Calculations on a substitutional phosphorus impurity at the selenium site (P<sub>Se</sub>) (site 1 of 7) in cadmium zinc selenide Cd<sub>5</sub>Zn<sub>2</sub>Se<sub>7</sub> [Cm] (1 in 21) with DFT-r2SCAN yield a lattice parameter a of 7.301 Å, a b-axis length of 4.214 Å, a cell length c of 24.56 Å, an average distance from the dopant site to its 4 nearest neighbors of 2.496 Å and a ΔV/V (per-atom volumes) of -0.698 %. Calculations on the cesium indium bromide Cs<sub>2</sub>InBr<sub>5</sub> [I4mm] with DFT-r2SCAN yield a density ρ of 3.849 g/cc, a mean nearest-neighbour (NN) spacing of 2.912 Å, a lattice parameter a of 8.083 Å, a cell length c of 10.30 Å and an average nearest-neighbor distance for bromine atoms of 2.627 Å. With HISS, we obtain for a GaIn<sub>5</sub>As<sub>2</sub>Sb<sub>4</sub>(100) slab [C2] (6.7 Å film) a theoretical VBM–CBM gap of 0.95 eV. Calculations on a (100)-oriented surface of hafnium tantalum germanide Hf<sub>2</sub>TaGe<sub>2</sub> [P4/mbm] (10.3 Å film) with optB86b-vdW yield a DOS within ~0.2 eV of E<sub>F</sub> of 0.727 states/eV per atom. Calculations on intermetallic La<sub>2</sub>ScZn [P4mm] with DFT-HSE06 (remark: doubtful: it includes the strain energy of another functional's geometry) yield a formation energy from the elements of -0.13 eV/atom. Calculations on a neutral missing silicon atom (V<sub>Si</sub>) (site 1 of 3) in calcium rhodium aluminum silicide Ca<sub>2</sub>Rh<sub>3</sub>AlSi<sub>4</sub> [P-4m2] (30-atom cell) with DFT-r2SCAN yield an average outward displacement of the defect's nearest neighbors of -0.173 Å and a maximum displacement of a host atom from its unrelaxed position of 0.173 Å. Calculations on S1 Se1 Sn4 Te2 [#6] with SCAN+rVV10 yield a V/N of 29.4 A^3/atom. With DFT-HSE06, we obtain for a substitutional gallium impurity at the zinc site (Ga<sub>Zn</sub>) in strontium zinc platinum oxide Sr<sub>3</sub>ZnPtO<sub>6</sub> [R-3c] (1 in 4) (remark: doubtful: the run may have ended in a false, metastable or unconverged electronic or spin state) a theoretical largest gap near E<sub>F</sub> of 2.943 eV and a theoretical energy separation between the highest filled and lowest empty states of 0.412 eV. With DFT-r2SCAN, we obtain for Hf substituting for Zr in ZrTa2Si2 [P4/mbm] (1 in 6) a substitution energy of -0.06 eV. Calculations on the (100) surface of LuCu2Si2 [I4/mmm] (7.7 Å film) with DFT-PBEsol yield a WF of 4.36 eV. With DFT-PBEsol, we obtain for the (100) surface of Cs2CdGeTe4 [I-42m] (4.5 Å film) an electron affinity of 3.65 eV. With WC, we obtain for SrSiVBiO<sub>8</sub> [P3] a theoretical VBM–CBM gap of 1.42 eV. Calculations on a substitutional germanium impurity at the carbon site (Ge<sub>C</sub>) (site 4 of 8) in MoTa<sub>4</sub>Si<sub>3</sub>C<sub>8</sub> [P3m1] (1 in 24) with HSE12s yield a DOS within ~0.4 eV of E<sub>F</sub> of 0.294 states/eV per atom. With DFT-r2SCAN, we obtain for In<sub>7</sub>P<sub>3</sub>As<sub>4</sub> [R3] a lattice parameter a of 11.26 Å and a cell length c of 10.42 Å. With HSE06+D3(BJ), we obtain for the zinc carbide ZnC [P-3m1] a DOS within ~0.4 eV of E<sub>F</sub> of 0.122 states/eV per atom. With DFT-r2SCAN, we obtain for the (110) surface of Ag2CdGeSe2Te2 [Fmm2] (15.3 Å film) an ionization potential (IP) of 5.39 eV.